Simulation summary

B2GP-PLYP-D3(BJ)//ωB97X-D3(BJ) predicts that the gas-phase dissociative electron attachment e⁻ + MoMeCl5 → MoMeCl4 + Cl⁻ (remark: not checked against measurements) has a thermochemical reaction threshold ΔE(0 K) of -1.96 eV. RPBE on rescaled rev-vdW-DF2 geometries predicts that a single In-for-Ta substitution 4.0 Å under the terminating Al plane of Al3Ta(110) (remark: the same calculation in rev-vdW-DF2 missed its lab check on pure metals) has a ΔE_sub (In from InH3(g) − 3/2 H2(g), Ta to Ta(s)) of 0.84 eV. a collision-limit estimate on ωB97M-V//PBE0-D3(BJ) gives the gas-phase reaction ReCp(CO)2(PEt3) → ReCp(CO)2 + PEt3 (remark: not checked against measurements) an upper-bound log10 k(p→∞) at 200 °C, with k in s⁻¹ of -12.8, an upper-bound log10 k(p→∞) at 300 °C, with k in s⁻¹ of -7.0 and an upper-bound log10 k(p→∞) at 400 °C, with k in s⁻¹ of -3.0. HSE06 ΔSCF on r²SCAN+rVV10 geometries gives a surface O atom (bonded to H and 3 Mg, and to O of the adsorbate; donating 2 H bonds to O; 0.2 Å above the adsorbate-free surface's top heavy atom) beside adsorbed atomic O on MgO(111) (hydroxylated, bridging OH: 13.1 nm⁻²) (coverage 1.09 per nm²) (remark: at best metastable, as a reacted form is lower; less sure, as electrons probably drifted into a level that the hole pulls down) an O 1s core-electron binding energy (CEBE) from the adsorbate-free substrate's vacuum level on a scale anchored to one measured line of 536.41 eV and a ΔE_B(O 1s) relative to the substrate line of 4.33 eV. transition-state theory on rev-vdW-DF2//r²SCAN+rVV10 predicts that MoCl5 adsorbed on a full inhibitor layer of butylphosphonic acid (bound by BuPO3H2 + OH* → PC4H10O3* + H2O; 3.3 per nm²) on amorphous HfO2 with 6.7 OH per nm² (1.19 nm² cell, gas at 10 Pa) (remark: not checked against measurements; one patch of a glass that a learned potential made; the adsorbed precursor has a lower state, perhaps behind a barrier; with estimated vibrations) has a log₁₀ of the equilibrium fractional surface coverage of the undissociated molecule at 400 °C, reactions excluded of -9.6. TASK predicts that InPd2Hf2 (P4/mbm, no. 127) (remark: not checked against measurements; the lattice has imaginary phonons at 295 K in one or more functionals) has a ballistic conductance per unit area across the (001) plane of 0.699 ×10¹⁵ S/m², a ballistic conductance per unit area across the (100) plane of 0.278 ×10¹⁵ S/m², a ballistic conductance per unit area across the (110) plane of 0.256 ×10¹⁵ S/m², a ballistic conductance per unit area across the (101) plane of 0.649 ×10¹⁵ S/m², a ballistic conductance per unit area across the (111) plane of 0.613 ×10¹⁵ S/m² and a ballistic conductance per area, mean over all planes of 0.452 ×10¹⁵ S/m². LAK on r²SCAN geometries gives an In atom (bonded to 6 O; to 5 O without the defect; 2.52 Å from the defect) at interstitial H (charge -1; as a hydroxyl; nearest metals Ga at 2.5 Å, In at 2.5 Å, In at 2.6 Å, In at 2.7 Å and Zn at 2.8 Å) in amorphous indium gallium zinc oxide with an atomic ratio of In:Ga:Zn = 1:1:4 (remark: such values missed their lab check, which had only other elements; a learned potential made the glass; it may ionize in a larger cell; metals trap two of the electrons, and in HSE06 such forms are almost never as stable as charge +1; includes a lasting rearrangement of the glass) a ¹¹⁵In nuclear quadrupole coupling constant (C_Q) of -193 MHz. HSE06 on r²SCAN geometries gives a Ga atom (bonded to 5 O; 3.93 Å from the defect) at an O vacancy (charge +2; the missing O was bonded to 1 Ga and 3 Zn; nearest metals Zn at 2.1 Å, Zn at 2.6 Å, Zn at 2.7 Å, Ga at 2.9 Å and In at 3.5 Å) in amorphous-phase InGaZnO4 (remark: such values missed their lab check; a learned potential made the glass) a C_Q(⁷¹Ga) of -14.3 MHz. PBEsol + non-self-consistent spin-orbit coupling on rescaled r²SCAN geometries predicts that a freestanding 1.09-nm-thick (110)-oriented thin film of Ir (Fm-3m, no. 225) (8 atomic layers, with 9.5 N atoms/nm² adsorbed in an ordered layer on the top face) has an electronic density of states D(E_F) per atom of the conducting material of 1.14 states/(eV atom). LAK on r²SCAN geometries predicts that GaN (space group P63mc) doped with 2.7×10²¹ cm⁻³ Sn (6.25% of the Ga sublattice) (periodic array of neutral dopants, at the undoped r2SCAN lattice, no spin-orbit coupling) (remark: not checked against measurements) has a rigid-band Fermi level above the CBM of the pristine host at the same electron density of 1.853 eV and a DOS at the Fermi level in the rigid-band approximation (undoped host, same electron density) of 3.6e+21 per eV per cm³. r²SCAN+rVV10 gives an inhibitor layer of bis(dimethylamino)dimethylsilane (bound by SiMe2(NMe2)2 → SiC6H17N2* + ½ H2) on bare Mo(110) (1.54 nm² cell) (remark: this method missed its lab check on layers' densities and losses; its electronic state is in doubt; the full layer is bonded otherwise than a lone molecule) a reaction energy per added molecule from 2 to 2.6 per nm² of 0.67 eV. PBE0-D3(BJ)/SMD//B3LYP-D4 gives hydrolytic Si–N scission mediated by aqueous H3PO4 in a Si(NH2)(OH)2-N(SiH3)2 cluster representing silicon nitride (3 further explicit waters, etchant at 1 mol/L, associative path) (remark: this method missed its lab check) a Gibbs free energy change at 25 °C on going from the separated reactants to transition state 4 (breaking of the Si-N bond) of 1.3 kJ mol⁻¹ and a relative Gibbs energy of the post-reaction complex (25 °C, separated reactants as zero) of -42.0 kJ mol⁻¹. transition-state theory on r²SCAN+rVV10 predicts that the reaction Si-H* + AcOH → Si-OAc* + H2 (AcOH = acetic acid) on Si(100)-2×1:H, with a single H on every dimer atom (1.18 nm² cell, gas at 10 Pa) (remark: this method missed its lab check on sticking probabilities) has a log10 of the site-normalized net reaction rate in s⁻¹ at 150 °C, with competing channels neglected of -8.1, a log10 of the site-normalized net reaction rate in s⁻¹ at 250 °C, with competing channels neglected of -6.5, a log10 of the site-normalized net reaction rate in s⁻¹ at 350 °C, with competing channels neglected of -5.4 and a log10 of the site-normalized net reaction rate in s⁻¹ at 450 °C, with competing channels neglected of -4.6. ωB97M-V/SMD//B3LYP-D4 gives the aqueous-phase reaction between H2O2 and GeH2(GeH3)2 forming GeH(OOH)(GeH3)2 and H2 (undissociated molecules at 1 mol/L in pure water, no explicit solvent) (remark: checked against only a few measurements) a Δ_rG(25 °C) of 10.5 kJ mol⁻¹ and an E_el(products) − E_el(reactants) of 11.8 kJ mol⁻¹. harmonic transition-state theory on RPBE//rev-vdW-DF2 predicts that CH2C* → CH2* + C* on Cu(111) has a log10(k_f/s⁻¹) at 200 °C of -16.4, a log10(k_f/s⁻¹) at 300 °C of -11.4, a log10(k_f/s⁻¹) at 400 °C of -7.9 and a log10 of the site-normalized backward rate constant in s⁻¹ at unit coverages, 300 °C of 10.5. r²SCAN+rVV10 gives polar orthorhombic Hf0.5Zr0.5O2 with Ce substituting for 3.12% of the cations (stress-free, one quasi-random Zr16Hf15CeO64 cell) an effective CN of Ce of 6.7, an average bond distance of Ce to its bonded neighbors of 2.259 Å, an effective CN of Hf of 6.8, an average bond distance of Hf to its bonded neighbors of 2.135 Å, an effective CN of Zr of 6.8 and an average bond distance of Zr to its bonded neighbors of 2.146 Å.